compound & system & theory & remark & work-function-corrected Hf 4f7/2 binding energy shift vs. Hf with 4 bonded I neighbours in HfI$_4$ vapour (Φ of the adsorbate-free surface added) [eV] \\
\hline
TiN(111), with a full layer of O in the places of the next N, and H on one O in three & Hf atom (bonded to 4 I, and to O of the surface) of intact adsorbed HfI4, coverage 1.08 per nm² & PBEsol ΔSCF on r2SCAN+rVV10 geometries & not checked against measurements; an idealized termination; less sure for a transition metal in a compound & -3.06 \\